Calculated properties

aqueous [Ru(C3H2O4)3]³⁻, octahedral, doublet, ligand bound by 6 carboxyl O; ligand, in any protonation state: malonate; B3LYP-D4/C-PCM with 12 explicit outer waters; average bond distance between Ru and the carboxyl O of the ligand 2.038 Å; number of solute–H···OH₂ hydrogen bonds to the outer waters 0.00; number of solute–outer water hydrogen bonds with the solute as acceptor 12
aqueous conversion of [Mn(H3SiO4)(OH)(H2O)4] (octahedral, sextet, ligand bound by 1 O, protonated at O ×3) to [Mn(H3SiO4)(OH)(H2O)2] (tetrahedral, sextet, ligand bound by 1 O, protonated at O ×3), balanced by liquid water; ligand, in any protonation state: silicate; PBE0-D3(BJ)/SMD//B3LYP-D4 with no outer waters (remark: not checked against measurements); ΔG°(25 °C) 6.0 kJ/mol
perovskite NaTaO3, (110) film at 0% biaxial strain, space group P-1, pseudocubic axes a ≤ b, single domain at 0 K and fixed strain; PBEsol (remark: the same calculation in r2SCAN+rVV10 missed its lab check; the soft mode is very sensitive to the pseudopotentials); mean zero-frequency dielectric permittivity ε(0) 169; out-of-plane static κ 170; static dielectric constant along a 169; b-axis static dielectric constant 160; static ε_r along c 179
hexagonal La2O3, germanium-on-lanthanum substitution adjacent to interstitial oxygen, charge 0, spin 1/2, about C1 symmetry, nucleus: O with 4 La at 2.31 to 2.62 Å, part of the defect, 5.65 Å from the atom with the most spin; DD-PBE0 on HSE06 geometries (remark: this charge is never the stable one); ¹⁷O Fermi contact term 0.01 MHz; axial component of the ¹⁷O hyperfine tensor, (A∥ − A_iso)/2 -0.06 MHz; ¹⁷O quadrupole coupling constant -1.50 MHz; Voronoi spin population of the atom 0.000 electrons
Cl-terminated Si(100)-(2×1), one Cl per dimer atom, etch step (*Ge)2(*SiCl)SiCl + Cl(g) → (*Ge)(*SiCl)SiCl2 + *Ge• (Cl• breaking the Si-Ge back bond, from the Si side; Ge in place of two of the site's Si neighbours), 1.18 nm² surface cell; rev-vdW-DF2//r²SCAN+rVV10 (remark: r2SCAN+rVV10 missed its lab check on barriers; semilocal DFT tends to lower or remove radicals' barriers; the saddle covers only part of the step; the saddle may be that of another motion); activation energy from the adsorbed state 0.02 eV; effective barrier, defined as the largest rise from any state to a later state 0.05 eV
amorphous Ga-Zn oxide (Ga:Zn = 5:1), Zn atom (bonded to 4 O; 3.74 Å from the defect) at an O vacancy (charge 0; the missing O was bonded to 2 Ga and 1 Zn; nearest metals Zn at 1.6 Å, Ga at 1.7 Å, Ga at 1.7 Å, Ga at 3.2 Å and Ga at 3.7 Å); HSE06 on r²SCAN geometries (remark: such values missed their lab check; a learned potential made the glass); zinc-67 quadrupolar coupling C_Q 16.1 MHz
hydrogen-free silicon oxycarbide glass with 9 atomic percent carbon (simulated as Si42C10O64), reaction Si-C + H2S → Si-SH + H-C of one molecule with one Si-C bond, reacted structure, one 1.89 Å bond chosen as representative, attacked Si (2 O, 2 C), leaving C (4 Si, at 82°, 112° and 120° to the bond); r²SCAN+rVV10 (remark: the glass is a bond-switching model); Bader charge on the attacked Si atom 2.91 e; partial charge (Bader) on the leaving C -2.08 e; QTAIM charge of the molecule's S atom -0.59 e; Bader charge of the transferred hydrogen 0.00 e
Dy2O3 [Ia-3], Ru on Dy's site, on the 8a site with 6 O neighbours at a mean 2.28 Å, in the growth that favours it most, with chemical potentials relative to the elements of 0 eV for Ru and -6.49 eV for Dy; r²SCAN with HSE06 band edges (remark: not converged with the cell's size; the guest's 4f shell is frozen; not checked against measurements); E_form at the VBM (q = +3) -3.69 eV
OsAl [Pm-3m], Ni migration by the vacancy mechanism, on Al's site, paired with a vacancy of Al; RPBE on r²SCAN geometries (remark: not checked against measurements; an upper bound; activation energies built on it missed their lab check); E_m (3D) 3.63 eV; peak energy of the highest impurity–vacancy exchange step, measured from the most strongly bound impurity–vacancy pair 1.57 eV
the reaction Ru(acac)3* → Ru(CH3C(O)CHC(CH2)O)(acac)2* + H* on Ru(0001) precovered with 5.7 CO per nm², 1.59 nm² cell, acac: acetylacetonate; harmonic transition-state theory on RPBE//rev-vdW-DF2 (remark: any barrier to entering the layer is left out; may be too fast, as any rise to the separated fragments isn't counted); log₁₀ of the reaction probability per gas-surface collision at 300 °C, without blocking by the layer -33.1
GaAlSb2 [P-4m2], carbon-on-aluminum substitution, ordered phase of the alloy; HSE06 (remark: this method missed its lab check on levels); ZPL energy for hole capture by the 0 charge state 0.73 eV; lattice reorganization energy λ (h⁺ capture, initial q = 0) 0.10 eV; free-to-bound emission peak (radiative hole capture, initial q = 0) 0.62 eV; luminescence band width at 300 K for capture of a hole by the defect with charge 0 0.17 eV
amorphous ternary oxide containing indium and gallium in a mole ratio of 1 to 5, O atom (bonded to 1 In and 2 Ga at 1.86 to 2.07 Å), quenched, defect-free, sample ID 8; r2SCAN (remark: such values missed their lab check; a learned potential made the glass); ¹⁷O quadrupole coupling C_Q (eQV_zz/h) 5.03 MHz; quadrupole asymmetry parameter η 0.37
elementary step CO2* → CO* + O* on O-covered Ir(211) with 9.1 preadsorbed O atoms per nm², surface cell area 1.09 nm²; RPBE//rev-vdW-DF2 (remark: not checked against measurements; the layer rearranges into a higher form than its reference, and a lower one may exist; the layer has a lower arrangement that the search missed; the search may have missed a lower arrangement of the layer); energy of reaction with all species adsorbed separately 1.01 eV
NH2/OH/NH-terminated a-Si2N2O (1.7, 3.4 and 3.4 groups/nm², respectively), etch step (*NH)(*O)Si(OH)2 + H2O(g) → (*O)Si(OH)3 + *NH2 (H2O breaking the Si-N back bond; once the site has reacted with 1 H2O), Si site, reactant r(Si-O) = 1.62, 1.63, 1.66 Å and r(Si-N) = 1.71 Å, rupture of the 1.71 Å bond, A_cell = 1.18 nm²; HSE06-D3(BJ)//r²SCAN+rVV10 (remark: r2SCAN+rVV10 missed its lab check on barriers; its edge-sharing tetrahedra may be unusually reactive; one patch of a glass that a learned potential made; one site of one small amorphous model; the surface is metastable, as it has a lower form); activation energy from the adsorbed state 2.18 eV; saddle-point energy relative to the separated-reactant asymptote 1.46 eV; activation energy of the reverse reaction 0.48 eV
CCHN/CoSi2(110) with mixed Co/Si termination; rev-vdW-DF2; total net Bader charge summed over the adsorbate atoms -2.25 e; Δφ on adsorption at 1.21 nm² per adsorbate -0.04 eV; ω_max of the adsorbate (harmonic) 2994 1/cm
rhombohedral perovskite LaAlO3, magnesium-on-aluminum substitution; DD-RSH-CAM (remark: r2SCAN misplaces the host's 4f levels; a lower state may be missing; the host's gap may be too wide; this method missed its lab check); (1+/1-) CTL above the VBM 1.12 eV; (1+/1-) CTL below the CBM 5.29 eV
zero-bias MIM junction of FE HfO2(111) (Pca2_1) with Ru(0001) on both sides, 6 cation planes thick, hcp Ru strained to fit the film, abrupt single-domain model, polarization counted from cubic fluorite, with 1 O added for each outermost cation at its top interface, polarized away from the top interface; PBEsol with a finer k-mesh on r²SCAN+rVV10 geometries (remark: not checked against measurements; includes any change in the interface's reconstruction); O insertion energy at the stoichiometric interface (μ_O from O2 at 0 K, no correction applied) -2.25 eV per O added
a single Al adatom on Rh(110); PBEsol (remark: the same calculation in r2SCAN+rVV10 missed its lab check on metal adatoms); adatom adsorption energy, E_ads = E(slab+atom) − E(slab) − E(atom) -5.593 eV
surface reaction Ru(PF3)3_ads → Ru(PF3)2_ads + PF3_ads at the Al/Ru-terminated (110) surface of RuAl; harmonic transition-state theory on optB88-vdW//rev-vdW-DF2 (remark: the same calculation in rev-vdW-DF2 missed its lab check on barriers); log10 of the forward rate constant in s⁻¹ at 200 °C 11.3; log10 of the forward rate constant in s⁻¹ at 300 °C 11.6; log10 of the forward rate constant in s⁻¹ at 400 °C 11.8
initially bare 4H-SiC(11-20) slab + 11.2 Cl nm⁻², removal of one surface atom as SiCl3(g), 1.07 nm² surface cell; RPBE//r²SCAN+rVV10 (remark: not checked against measurements; a rebuilt layer, which a real surface needn't reach; an upper bound); E_rem, lowest value among the sites found, any ligands sourced from the surface 1.64 eV
bare rutile GeO2(110), ordered monolayer of the phosphonic acid C12H27O3P (R-PO(OH)2 → RPO3H* + H*, R = dodecyl, H* on a surface anion), 3.74 molecules per nm², 2 per cell; r²SCAN+rVV10 on rev-vdW-DF2 geometries (remark: this kind of calculation missed its lab check; sensitive to the slab's thickness; such changes were mostly too negative); vacuum level shift ΔE_vac on coating, excluding band bending -2.10 eV
m-ZrO2, carbon in an interstitial position, total spin moment of 1 μB in the +3 charge state and 0 μB in the +2 charge state, with a metastable structure in the +3 charge state; DD-r²SCAN (remark: one charge is never the lowest (negative U); such values missed their lab check); reorganisation energy λ for q = +3, starting at the q = +2 equilibrium geometry 1.32 eV; electron–phonon coupling strength (Huang–Rhys factor) in charge state +3, from the geometry of charge state +2 29; effective vibrational energy ħΩ of the charge +3 state along the +3/+2 configuration coordinate 41 meV; reorganisation energy λ for q = +2, starting at the q = +3 equilibrium geometry 1.67 eV; electron–phonon coupling strength (Huang–Rhys factor) in charge state +2, from the geometry of charge state +3 31; effective vibrational energy ħΩ of the charge +2 state along the +3/+2 configuration coordinate 50 meV
NiSi [Pnma], randomly distributed substitutional Cl on Si sites, concentration 24% on the silicon sublattice, 12.0 per 100 sites overall; r²SCAN on PBEsol geometries (remark: a cell changed shape, which a film might not allow); approximate percentage of the projected density of states at E_F on Ni atoms 81 %; approximate percentage of the projected density of states at E_F on Si atoms 12 %; approximate percentage of the projected density of states at E_F on Cl atoms 7 %
isolated V adatom on TiN(111) with O adsorbed at full coverage on the would-be N sites of the next layer; r²SCAN+rVV10 (remark: functionals disagree on its spin; an idealized termination); distance to the closest O atom at the transition state for the easiest surface hop 1.92 Å; height above the topmost atom of the clean surface at the saddle point of the lowest-barrier hop 1.35 Å; Bader charge in the transition state (TS) of the easiest hop 1.38 e; absolute value of the Hirshfeld-projected spin moment on the adatom, easiest-hop TS 2.82 Bohr magnetons